DFT results

According to DFT (r2SCAN), the (114) surface of Ba3LaB24 in P4/mmm (ending in 12 B over Ba3La) has a direction-averaged surface stress (tensile positive) of 0.5 N/m.

At the r2SCAN with HSE06 band edges level, a vacant F site (Va_F) in perovskite MgKF3 in Pm-3m shows an unpaired electron number in the q = +1 state of 0.00, an unpaired electron number in the q = 0 state of 1 and an unpaired electron number in the q = -1 state of 0.00.

According to r2SCAN with HSE06 band edges, a H interstitial defect (H_i) in Sn3Ba4O10 in I4/mmm (in the growth that favours it most) has a formation energy in the +1 charge state with the Fermi level at the valence band maximum of -1.57 eV, a formation energy in the 0 charge state with the Fermi level at the valence band maximum of 1.54 eV and a formation energy in the -1 charge state with the Fermi level at the valence band maximum of 5.35 eV.

At the r2SCAN with HSE06 band edges level, interstitial S (S_i) in Sc2MgS4 in Fd-3m shows an unpaired electron number in the q = +2 state of 0.00, an unpaired electron number in the q = +1 state of 1, an unpaired electron number in the q = 0 state of 0.00 and an unpaired electron number in the q = -2 state of 0.00.

According to r2SCAN with HSE06 band edges, a N dopant on a C site (N_C) in MgB2C2 in Cmce (site 8e at 0.25 0.43 0.25, in the growth that favours it most) has a formation energy in the +1 charge state with the Fermi level at the valence band maximum of -0.88 eV and a formation energy in the 0 charge state with the Fermi level at the valence band maximum of 0.95 eV.

At the r2SCAN+rVV10 level, PbTe in Cmcm shows a formation enthalpy of -0.44 eV atom⁻¹. Experiment gives PbTe (Fm-3m) a formation enthalpy of -70.7 kJ/mol (298 K).

According to r2SCAN+U, the (110) surface of pyrochlore Sc2Mn2O7 (terminated by half a layer of O, with half a layer of MnSc, half a layer of O and MnScO3 beneath, from the bulk band edges) has an ionization potential (IP) of 6.82 eV.

According to r2SCAN+rVV10 with HSE06 band edges, a F dopant on a Se site (F_Se) in 2H-WSe2 has a (+1/0) CTL above the VBM of 0.82 eV, a (+1/0) CTL below the CBM of 0.68 eV, a (0/-1) CTL above the VBM of 1.33 eV and a (0/-1) CTL below the CBM of 0.17 eV.